Task: estimate the HSE06 result for Al substituting for Ga in Zr4GaSi [I422] (1 in 4).
Answer: density of electronic states g(E) within roughly 0.4 eV on either side of the Fermi level 0.622 states/eV per atom

Q: What does r2SCAN give for a neutral V vacancy in Ta5VC3 [P3m1] (36-atom cell)?
A: The density of electronic states g(E) within roughly 0.4 eV on either side of the Fermi level is 0.345 states/eV per atom.

Task: estimate the rev-vdW-DF2 result for TaSe2 [P-6m2].
Answer: density of electronic states g(E) within roughly 0.4 eV on either side of the Fermi level 0.670 states/eV per atom

Task: estimate the LDA result for O8 Ru1 Sr4 Ti1 [Cmmm].
Answer: density of electronic states g(E) within roughly 0.4 eV on either side of the Fermi level 0.277 states/eV per atom, spin polarization ratio near the Fermi energy -79.25 % and maximum local spin moment 1.247 μ_B

Q: What does optB88-vdW give for neutral Vac_Rh (next to 8 Rh and 4 V) in Ga1 Rh6 V1 [P4/mmm] (32-atom simulation cell)?
A: The density of electronic states g(E) within roughly 0.4 eV on either side of the Fermi level is 0.930 states/eV per atom.

Task: estimate the HSE06+D3(BJ) result for C1 S1 Se1 Ta2 [P2/m].
Answer: density of electronic states g(E) within roughly 0.4 eV on either side of the Fermi level 0.192 states/eV per atom and alloy formation enthalpy from the R-3m parent compounds Ta2CS2 and Ta2CSe2 0.423 meV per atom

Task: estimate the MS-PBEl result for Sr3Co2RhIr3Ge6 [F222].
Answer: density of electronic states g(E) within roughly 0.4 eV on either side of the Fermi level 0.333 states/eV per atom

Q: What does r2SCAN give for Sc_Y in Ir4 Sr1 Y1 [F-43m] (1 in every 4 substituted)?
A: The density of electronic states g(E) within roughly 0.4 eV on either side of the Fermi level is 0.706 states/eV per atom.

Q: What does HISS give for a neutral Ca vacancy in Ca2PdCuP2 [P-6m2] (24-atom cell)?
A: The density of electronic states g(E) within roughly 0.4 eV on either side of the Fermi level is 0.317 states/eV per atom.

Task: estimate the AM05 result for C6 Mo1 Si2 Ta2 W1 [Cm].
Answer: density of electronic states g(E) within roughly 0.4 eV on either side of the Fermi level 0.422 states/eV per atom

Task: estimate the PBEsol result for Ga substituting for Al in antiperovskite La3AlN [Pm-3m] (1 in 8).
Answer: density of electronic states g(E) within roughly 0.4 eV on either side of the Fermi level 0.596 states/eV per atom

Task: estimate the HSE06 result for Cu6 Ga1 Zn1 [P-6m2].
Answer: density of electronic states g(E) within roughly 0.4 eV on either side of the Fermi level 0.235 states/eV per atom